- a-InGaZnO4 (cooling rate 270 K/ps), O atom (bonded to 1 In, 1 Ga and 1 Zn; 2.58 Å from the defect) at interstitial H (charge -1; as a hydroxyl; nearest metals Ga at 2.2 Å, Ga at 2.3 Å, Ga at 2.6 Å, Zn at 2.7 Å and Ga at 2.8 Å): r2SCAN meta-GGA (remark: not checked against measurements; a learned potential made the glass; metals trap two of the electrons, and in HSE06 such forms are almost never as stable as charge +1; includes a lasting rearrangement of the glass; without the cell's charged background, about 0.2 eV higher per unit of positive charge; with the core hole its sign may differ) initial-state ΔBE(O 1s) vs. the O mean in the defect-free film -0.08 eV, O 1s binding energy shift without final-state effects, relative to the same atom in the absence of the defect 0.32 eV